CsLiPtF6 (P312); PET-OMAD-S (machine-learned potential); elastic stiffness constant C44 11.63 GPa; Voigt-Reuss-Hill Poisson ratio ν_VRH 0.315; longitudinal wave velocity of the polycrystalline aggregate 2.859 km/s; speed of sound (shear waves, polycrystal) 1.485 km/s; θ_D from elastic constants 189.7 K
LaY2Cu (P4/mmm); SevenNet-0 (machine-learned potential); elastic stiffness constant C44 8.38 GPa; Voigt-Reuss-Hill Poisson ratio ν_VRH 0.394; longitudinal wave velocity of the polycrystalline aggregate 3.326 km/s; speed of sound (shear waves, polycrystal) 1.391 km/s; θ_D from elastic constants 153.4 K
LiAlS2 (P-4m2); PET-OMAD-S (machine-learned potential); elastic stiffness constant C44 19.32 GPa; Voigt-Reuss-Hill Poisson ratio ν_VRH 0.318; longitudinal wave velocity of the polycrystalline aggregate 6.048 km/s; speed of sound (shear waves, polycrystal) 3.125 km/s; θ_D from elastic constants 388.4 K
Cu2GaAsSe4 (I-42m); PET-OMat-S (machine-learned potential) (remark: doubtful: the cell is unstable against strain in DFT); elastic stiffness constant C44 2.58 GPa; Voigt-Reuss-Hill Poisson ratio ν_VRH 0.452; longitudinal wave velocity of the polycrystalline aggregate 3.582 km/s; speed of sound (shear waves, polycrystal) 1.059 km/s; θ_D from elastic constants 125.0 K
AlGa3O4F4 (P-6m2); SevenNet-0 (machine-learned potential); elastic stiffness constant C44 53.97 GPa; Voigt-Reuss-Hill Poisson ratio ν_VRH 0.313; longitudinal wave velocity of the polycrystalline aggregate 7.209 km/s; speed of sound (shear waves, polycrystal) 3.762 km/s; θ_D from elastic constants 550.9 K
HfTiNbAu (P4mm); PET-OMat-S (machine-learned potential); elastic stiffness constant C44 63.61 GPa; Voigt-Reuss-Hill Poisson ratio ν_VRH 0.355; longitudinal wave velocity of the polycrystalline aggregate 4.080 km/s; speed of sound (shear waves, polycrystal) 1.937 km/s; θ_D from elastic constants 245.1 K
CaMgSn (P4/nmm); r2SCAN; elastic stiffness constant C44 31.34 GPa; Voigt-Reuss-Hill Poisson ratio ν_VRH 0.207; longitudinal wave velocity of the polycrystalline aggregate 4.807 km/s; speed of sound (shear waves, polycrystal) 2.921 km/s; θ_D from elastic constants 318.4 K
BaSeSO6 (R3); SevenNet-0+D3(BJ) (machine-learned potential); elastic stiffness constant C44 3.75 GPa; max. Γ phonon freq. (computed cell) 1162 cm-1; formation energy referenced to the R3 phases of BaS2O6 and BaSe2O6 0.854 meV atom⁻¹; Voigt-Reuss-Hill Poisson ratio ν_VRH 0.327; longitudinal wave velocity of the polycrystalline aggregate 2.266 km/s; speed of sound (shear waves, polycrystal) 1.149 km/s
YPd6Ga (P4/mmm); MACE-MPA-0 (machine-learned potential); elastic stiffness constant C44 61.43 GPa; Voigt-Reuss-Hill Poisson ratio ν_VRH 0.345; longitudinal wave velocity of the polycrystalline aggregate 4.409 km/s; speed of sound (shear waves, polycrystal) 2.144 km/s; θ_D from elastic constants 281.0 K
KNa2Au3P2 (R-3m); PET-MAD-S 1.6 (machine-learned potential); elastic stiffness constant C44 15.84 GPa; Voigt-Reuss-Hill Poisson ratio ν_VRH 0.361; longitudinal wave velocity of the polycrystalline aggregate 2.649 km/s; speed of sound (shear waves, polycrystal) 1.234 km/s; θ_D from elastic constants 144.5 K
K2SrO2 (P-3m1); PBEsol; elastic stiffness constant C44 1.37 GPa; Voigt-Reuss-Hill Poisson ratio ν_VRH 0.224
CaCu2Se2 (P-3m1); SevenNet-0 (machine-learned potential); elastic stiffness constant C44 5.70 GPa; Voigt-Reuss-Hill Poisson ratio ν_VRH 0.400; longitudinal wave velocity of the polycrystalline aggregate 3.787 km/s; speed of sound (shear waves, polycrystal) 1.548 km/s; θ_D from elastic constants 192.3 K
Zr5Hg (P4/mmm); MACE-MPA-0 (machine-learned potential); elastic stiffness constant C44 48.11 GPa; Voigt-Reuss-Hill Poisson ratio ν_VRH 0.366; longitudinal wave velocity of the polycrystalline aggregate 4.017 km/s; speed of sound (shear waves, polycrystal) 1.849 km/s; θ_D from elastic constants 218.7 K
chalcopyrite MgSiSb2; PET-OMAD-S (machine-learned potential); elastic stiffness constant C44 24.57 GPa; Voigt-Reuss-Hill Poisson ratio ν_VRH 0.331; longitudinal wave velocity of the polycrystalline aggregate 4.072 km/s; speed of sound (shear waves, polycrystal) 2.047 km/s; θ_D from elastic constants 220.4 K
Cu2ScAlO4 (R-3m), 1/1 SL; PET-MAD-S 1.6 (machine-learned potential); elastic stiffness constant C44 32.18 GPa; Voigt-Reuss-Hill Poisson ratio ν_VRH 0.325; longitudinal wave velocity of the polycrystalline aggregate 7.194 km/s; speed of sound (shear waves, polycrystal) 3.660 km/s; θ_D from elastic constants 543.8 K
KNaSe6At2 (R3); PET-MAD-S 1.6 (machine-learned potential); elastic stiffness constant C44 2.05 GPa; Voigt-Reuss-Hill Poisson ratio ν_VRH 0.419; longitudinal wave velocity of the polycrystalline aggregate 1.557 km/s; speed of sound (shear waves, polycrystal) 0.581 km/s; θ_D from elastic constants 57.39 K